DFT results

When orthorhombic Y₂Cu₂Cd (Immm) is calculated with PET-OMat-S (machine-learned potential) (remark: without LO-TO splitting), the highest zone-center phonon is 204 cm⁻¹.

We ran DFT (PBEsol) on trigonal Ni₂AuIn₂ (P3m1) (remark: without LO-TO splitting) and found that its highest zone-center phonon is 236 cm⁻¹.

When tetragonal TaCo₂Al₅ (I4/mmm) is calculated with MACE-MPA-0 (machine-learned potential) (remark: without LO-TO splitting), the highest zone-center phonon is 378 cm⁻¹.

When hexagonal Hf₂ScN (P6₃/mmc) is calculated with PET-OMat-S (machine-learned potential) (remark: without LO-TO splitting), the highest zone-center phonon is 477 cm⁻¹.

When orthorhombic In₇P₃As₃Sb (Imm2) is calculated with MACE-MPA-0 (machine-learned potential) (remark: without LO-TO splitting), the highest zone-center phonon is 302 cm⁻¹.

When orthorhombic FeCo₂Ru₅ (Cmmm) is calculated with SevenNet-0 (machine-learned potential) (remark: not the ground state; doubtful: it relaxed to a cell whose proportions differ from the given one's by over 8%; without LO-TO splitting), the highest zone-center phonon is 240 cm⁻¹.

When tetragonal Ni₉SbSn₂ (P4/mmm) is calculated with MACE-MPA-0 (machine-learned potential) (remark: without LO-TO splitting), the highest zone-center phonon is 238 cm⁻¹.

When rhombohedral Cd₆HgTe₇ (R3m) is calculated with Stillinger-Weber (force field) (remark: without LO-TO splitting), the highest zone-center phonon is 203 cm⁻¹.

When tetragonal MgCu₂SiSe₄ (I4̄2m) is calculated with PET-OMAD-S (machine-learned potential) (remark: without LO-TO splitting), the highest zone-center phonon is 407 cm⁻¹.

When Cd5HgS4Se2 (P3m1) is calculated with SevenNet-0 (machine-learned potential) (remark: without LO-TO splitting), the highest zone-center phonon is 268 cm⁻¹.

We ran r2SCAN+D3(BJ) on AsCl3 (R-3) (at 2 GPa) (remark: without LO-TO splitting) and found that its highest zone-center phonon is 391 cm⁻¹.

When orthorhombic KMn₂Br₇ (Cmmm) is calculated with DFT (PBEsol) (remark: not the ground state; without LO-TO splitting), the highest zone-center phonon is 285 cm⁻¹.

When V11Ni (Immm) is calculated with DFT (PBEsol) (remark: without LO-TO splitting), the highest zone-center phonon is 307 cm⁻¹.

When monoclinic Ga₂Al₄P₅As (Cm) is calculated with GFN1-xTB (tight binding) (remark: without LO-TO splitting), the highest zone-center phonon is 400 cm⁻¹.

When rhombohedral Ta₇Mo (R3̄m) is calculated with EAM (force field) (remark: without LO-TO splitting), the highest zone-center phonon is 181 cm⁻¹.

When L10 titanium aluminide ([110] axis strained uniaxially by +1.5%) is calculated with DFT (PBEsol) (remark: without LO-TO splitting), the highest zone-center phonon is 312 cm⁻¹.